Simulation summary

HSE06 gives S on O's site in ZrO2 (P42/nmc) (with the pure elements as reservoirs) (remark: not checked against measurements) a formation energy with Fermi level at valence band top (charge +2) of -0.04 eV.

r2SCAN with HSE06 band edges gives interstitial Mn in α-Ga2O3 (R-3c) (in the growth that favours it most, with chemical potentials relative to the elements of -0.98 eV for Mn) (remark: a lower state may be missing; an unsure finite-size correction; not checked against measurements) a formation energy with Fermi level at valence band top (charge +5) of -7.53 eV, a formation energy with Fermi level at valence band top (charge +4) of -8.20 eV, a formation energy with Fermi level at valence band top (charge +3) of -6.21 eV and a formation energy with Fermi level in mid gap of 0.75 eV.

r2SCAN+rVV10 with HSE06 band edges predicts that Mgᵢ in ordered AlSb₀.₇₅As₀.₂₅ (P-43m, No. 215) (ordered alloy, under the most favorable growth conditions for the defect, Δμ_Mg = -0.5 eV relative to the elemental phase) (remark: a lower state may be missing; not checked against measurements) has a formation energy with Fermi level at valence band top (charge +2) of -0.28 eV, a formation energy with Fermi level at valence band top (charge +1) of 0.68 eV and a formation energy with Fermi level in mid gap of 1.15 eV.

r2SCAN with HSE06 band edges predicts that Bi on Ce's site in ceria (CeO2) (Fm-3m) (in the growth that favours it most, with chemical potentials relative to the elements of -1.56 eV for Bi and -8.97 eV for Ce) (remark: not checked against measurements) has a formation energy with Fermi level at valence band top (charge +1) of 0.02 eV, a formation energy with Fermi level at valence band top (charge 0) of 1.45 eV, a formation energy with Fermi level at valence band top (charge -1) of 2.72 eV and a formation energy with Fermi level in mid gap of 0.90 eV.

r2SCAN with HSE06 band edges gives Br_O in YAG (YAG) (at the chemical-potential limit giving the lowest formation energy, Δμ(Br) = -2.37 eV, Δμ(O) = -5.5 eV (elemental references)) (remark: not checked against measurements) a formation energy with Fermi level at valence band top (charge +2) of -1.48 eV, a formation energy with Fermi level at valence band top (charge +1) of -0.38 eV, a formation energy with Fermi level at valence band top (charge -1) of 11.57 eV and a formation energy with Fermi level in mid gap of 2.75 eV.

r2SCAN+rVV10 with HSE06 band edges predicts that B_S in ordered GeSe₀.₂₅S₀.₇₅ (P-1, No. 2) (ordered alloy, site 2i (3 × Ge, avg. 2.43 Å), optimal growth for this defect, Δμ(B) = -0.38 eV, Δμ(S) = -0.6 eV vs. pure elements) (remark: a lower state may be missing; not checked against measurements) has a formation energy with Fermi level at valence band top (charge -3) of 5.78 eV.

HSE06 predicts that S_O in ferroelectric orthorhombic hafnium oxide (site 4a, first shell 3 × Hf and 1 × O at 2.21 Å on average, μi = μi(elemental)) (remark: an unsure finite-size correction; not checked against measurements) has a formation energy with Fermi level at valence band top (charge +6) of -4.48 eV.

r2SCAN+rVV10 with HSE06 band edges gives a substitutional vanadium impurity at the Al site in ordered AlSb₀.₅As₀.₅ (P-4m2, No. 115) (chemically ordered alloy, growth conditions giving the lowest formation energy, Δμ(V) = -0.44 eV, Δμ(Al) = -0.3 eV with respect to elemental V and Al) (remark: not checked against measurements) a formation energy with Fermi level at valence band top (charge +2) of 1.96 eV, a formation energy with Fermi level at valence band top (charge 0) of 1.30 eV, a formation energy with Fermi level at valence band top (charge -1) of 2.48 eV and a formation energy with Fermi level in mid gap of 1.30 eV.

r2SCAN+rVV10 with HSE06 band edges gives B_Mg in ordered Mg₀.₇₅Cd₀.₂₅Te (P-43m, No. 215) (chemically ordered alloy, growth conditions giving the lowest formation energy, Δμ(B) = 0 eV, Δμ(Mg) = -1.96 eV with respect to elemental B and Mg) (remark: not checked against measurements) a formation energy with Fermi level at valence band top (charge +1) of 0.76 eV and a formation energy with Fermi level at valence band top (charge -1) of 5.37 eV.

r2SCAN+rVV10 with HSE06 band edges gives Auᵢ in ordered GeSe₀.₇₅S₀.₂₅ (P-1, No. 2) (ordered alloy, under the most favorable growth conditions for the defect, Δμ_Au = 0 eV relative to the elemental phase) (remark: a lower state may be missing; not checked against measurements) a formation energy with Fermi level at valence band top (charge +3) of 0.95 eV, a formation energy with Fermi level at valence band top (charge +1) of 0.62 eV and a formation energy with Fermi level in mid gap of 1.35 eV.

r2SCAN with HSE06 band edges gives Ce on Y's site in YAl3N4 (Cm) (an ordered alloy, in the growth that favours it most, with chemical potentials relative to the elements of -2.37 eV for Ce and -2.89 eV for Y) (remark: the host itself is unstable; the chemical potentials are unsure; not checked against measurements) a formation energy with Fermi level at valence band top (charge +1) of -1.72 eV, a formation energy with Fermi level at valence band top (charge 0) of 0.78 eV, a formation energy with Fermi level at valence band top (charge -1) of 4.92 eV and a formation energy with Fermi level in mid gap of 0.14 eV.

r2SCAN+rVV10 with HSE06 band edges gives C_Sb in BiSbTe₃ (P2/m, No. 10) (chemically ordered alloy, growth conditions giving the lowest formation energy, Δμ(C) = 0 eV, Δμ(Sb) = -0.33 eV with respect to elemental C and Sb) (remark: an unsure finite-size correction; not checked against measurements) a formation energy with Fermi level at valence band top (charge +1) of 3.83 eV, a formation energy with Fermi level at valence band top (charge 0) of 4.08 eV, a formation energy with Fermi level at valence band top (charge -1) of 4.50 eV and a formation energy with Fermi level in mid gap of 4.08 eV.